First-principles data

Q: What does SevenNet-0 (machine-learned potential) give for La$_2$Ni$_2$SnSiN$_2$ (space group P2$_1$/m) (periodic 2/2 multilayer)?
A: The formation enthalpy is -0.79 eV per atom.

Task: estimate the DFT-r2SCAN result for PbMgSeTe (space group P6$_3$mc).
Answer: formation enthalpy -0.84 eV per atom

Task: estimate the vdW-DF-cx result for Hf$_2$Zr$_2$C (space group P4/mmm) (periodic 3/3 multilayer) (remark: doubtful: it includes the strain energy of another functional's geometry).
Answer: formation enthalpy -0.29 eV per atom

Task: estimate the DFT-HSE06 result for Li$_4$CaPbP$_2$H$_2$ (space group C2/m) (periodic 2/2 multilayer) (remark: doubtful: it includes the strain energy of another functional's geometry).
Answer: formation enthalpy -0.53 eV per atom

Q: What does DFT-PBEsol give for Ni$_2$MnFe (space group Pmma) (periodic 2/2 multilayer) (remark: not the ground state)?
A: The formation enthalpy is 0.00 eV per atom.

Task: estimate the DFT (LDA) result for Hf2Zr2RuRh3 (space group Amm2) (1 + 1 superlattice) (remark: doubtful: it includes the strain energy of another functional's geometry).
Answer: formation enthalpy -0.80 eV per atom

Q: What does DFT-PBEsol give for AgInSeS (space group Pm) (periodic 1/1 multilayer)?
A: The formation enthalpy is -0.32 eV per atom.

Q: What does LAK give for CoVS$_3$ (space group P2$_1$/m) (remark: doubtful: it includes the strain energy of another functional's geometry)?
A: The formation enthalpy is -0.75 eV per atom.